Computed values

DFT-PBEsol predicts that rhombohedral BaSrTi2O6 (R3m) has a ΔHf of -3.3 eV atom⁻¹.
DFT-PBEsol gives tetragonal Fe7CoNi6 (P4/mmm) (ε_[001] = +2.4%, uniaxial) an a of 2.442 Å, a unit cell dimension c of 25.32 Å, a ρ_calc of 8.815 g/cc, an average nearest-neighbor distance of 2.442 Å, a distance from cobalt to the closest atom in its first coordination shell of 2.442 Å and a maximum first-shell bond length around cobalt of 2.500 Å.
SevenNet-0 (machine-learned potential) gives Mg3ZnSe4 (Cmmm) an atomic volume of 21 A^3/atom.
PBE+D3(BJ) gives monoclinic TaNb3S7Te (Cm) a ΔHf of -1.1 eV atom⁻¹.
PBE+D3(BJ) predicts that orthorhombic AuAlSe2 (Pmn2_1) (ε_[100] = -1.2%, uniaxial) (remark: doubtful: the gap is so narrow that the bands may be inverted) has a harmonic mean of the directional hole effective masses of 0.248 mₑ.
WC gives trigonal ZrSi3C2Ge2 (P3m1) a DOS near EF (about ±0.2 eV) of 0.311 states/eV per atom.
MACE-MPA-0 (machine-learned potential) gives tetragonal Pb4FeRuTa2O12 (I4/mmm) (ε_[100] = -1%, uniaxial) a ΔE vs. the undeformed cell of 0.728 meV per atom and a uniaxial normal stress (compression negative) of -1.747 GPa.
PBE+D3(BJ) gives rhombohedral PbSnAs2 (R3m) (with the lattice vectors of PbGeAs2) an average nearest-neighbor distance of 2.626 Å and an average of the 4 shortest interatomic distances from the Sn site of 2.608 Å.
r²SCAN+SOC predicts that orthorhombic VW3 (Cmmm) ((010) plane strained biaxially by +0.8%) has a calculated E_gap of 0.0 eV.
optB88-vdW predicts that trigonal Cd2SSe (P3m1) (remark: doubtful: the differences between the cells may be largely numerical noise or rounding) has an average electron effective mass of 0.08 mₑ.
PBE+D3(BJ) predicts that orthorhombic SnCP2H5I3 (Amm2) has a harmonic mean of the directional hole effective masses of 0.796 mₑ.
MACE-MPA-0 (machine-learned potential) gives monoclinic FeZnSSe (Cm) (remark: doubtful) a GH of 18.48 GPa, a Young's modulus (Voigt–Reuss–Hill average) of 49.65 GPa, a highest Γ-point phonon frequency of the simulation cell of 271.9 cm⁻¹, a Hill-averaged Poisson ratio of 0.344, a longitudinal sound velocity vl (polycrystalline) of 4.104 km s⁻¹ and an aggregate shear-wave velocity VS of 2.003 km s⁻¹.